Calculated properties

compound	symmetry	method	result
IrAgB	Fdd2	DFT (r2SCAN)	resistivity times mean free path along worst axis 48.5 ×10⁻¹⁶ Ω m²
C20H34N4O8Pd	P-1	r2SCAN+rVV10	volume 8.2 Å³ per atom
Hf3TiSn2C2	P3m1, no. 156	DFT (r2SCAN)	elastic constant (C11) 258 GPa; elastic constant (C12) 67.0 GPa; elastic constant (C13) 98.5 GPa; elastic constant (C33) 265 GPa; elastic constant (C44) 101 GPa; elastic constant (C14) 2.9 GPa
CsAs4F13	I-4, no. 82	r2SCAN shifted to the HSE06 gap	onset of direct absorption at 1 per μm 7.09 eV; calculated onset above band gap 0.22 eV; onset of direct absorption at 10 per μm 7.14 eV; direct absorption at 589 nm 0.00 per μm; efficiency of an ideal solar cell 0.5 μm thick by direct absorption 0.0 %
Ca2Co2Ni15	R-3m, no. 166	DFT (r2SCAN)	site moments (Ca) -0.07 μB; site moments (Co) 2.06 μB
NaSrIrH6	F-43m, no. 216	hybrid DFT (HSE06)	calculated least direct gap 4.75 eV; calculated band gap with spin-orbit coupling 4.39 eV; calculated least direct gap with spin-orbit coupling 4.44 eV
LaZrF7	P2_1, no. 4	DFT (r2SCAN)	mean Bader charge (La) 2.44 e; mean Bader charge (Zr) 2.91 e; mean Bader charge (F) -0.76 e
La5AgAu4	P4/mmm, no. 123	DFT (r2SCAN)	colour CIELAB (L*) 84; colour CIELAB (a*) -9; colour CIELAB (b*) 15; colour CIELAB (C*) 17
CrVO3	C2	r2SCAN+U	nearest neighbours (V–O) 1.94 Å; nearest neighbours (Cr–O) 1.95 Å
EuICl	Pnma, no. 62	r2SCAN+rVV10 shifted to the HSE06 gap	refractive index at 589 nm (along a) 2.05; refractive index at 589 nm (along b) 2.07; refractive index at 589 nm (along c) 2.03
La2FeC4	Ibam, no. 72	DFT (r2SCAN)	calculated band gap 0.00 eV
La3Cu2In7	Cmmm, no. 65	DFT (r2SCAN)	electrons per atom (filled shells, In 5s) 1.1; band centre from the Fermi level (filled shells, In 5s) -5.41 eV; electrons per atom (filled shells, In 5p) 2.1; band centre from the Fermi level (filled shells, In 5p) -2.27 eV
Ta4SiP	P4/mcc, no. 124	DFT (r2SCAN)	electrons per atom (filled shells, Ta 5d) 4.1; band centre from the Fermi level (filled shells, Ta 5d) -2.83 eV; electrons per atom (filled shells, Si 3p) 2.9; band centre from the Fermi level (filled shells, Si 3p) -4.66 eV; electrons per atom (filled shells, P 3p) 3.4; band centre from the Fermi level (filled shells, P 3p) -5.95 eV
CuInZrSe3	P2_1/m, no. 11	r2SCAN+SOC	r2SCAN gap with the coupling 0.32 eV
CaLaTeSe	R3m	r2SCAN+rVV10	band centre from the Fermi level (filled shells, Te 5p) -3.73 eV; electrons per atom (filled shells, Se 4p) 4.9; band centre from the Fermi level (filled shells, Se 4p) -4.38 eV
NaV3F10	C2/c, no. 15	r2SCAN+U	volume 13.5 Å³ per atom